Calculated properties

SiH (P3̄m1), free-standing 2D crystal, 1-layer-thick film by DFT-LDA (remark: doubtful: it includes the strain energy of another functional's geometry) -> enthalpy of formation 0.0 eV per atom
ReRuB₄ (P6̄m2), neutral boron monovacancy (VB) (site 1 of 2), supercell size: 24 atoms, reference: pure elements by DFT (PBEsol) -> E_form 2.5 eV
wulfenite (PbMoO₄) (I4₁/a), substitutional tungsten on the molybdenum site (WMo), 1 in every 4 substituted by r2SCAN meta-GGA -> calculated max. energy gap near EF 3.032 eV, calculated HOMO-LUMO energy gap ΔEHL 3.032 eV
HfSnO₄ (010) surface (P2₁/c), slab thickness = 4.8 Å by DFT (PBE) (remark: doubtful: it includes the strain energy of another functional's geometry) -> surface formation energy 1.2 J/m^2
chalcopyrite CdSnP₂ (110) surface (I4̄2d), slab thickness = 8.3 Å by HSE06@PBE -> ionization potential (IP) 5.7 eV
Pb₃S₂Se (112̄0) surface (P3̄m1), slab thickness = 8.4 Å by BLYP -> ionization potential (IP) 4.4 eV
zinc-blende InAs (F-43m), neutral As interstitial, 32-atom cell by DFT (PBE) -> largest host-atom relaxation distance 1.363 Å
PdSe₂ (111) surface (Pa3̄), slab thickness = 7.3 Å by r2SCAN meta-GGA (remark: doubtful: it includes the strain energy of another functional's geometry) -> surface formation energy 0.7 J/m^2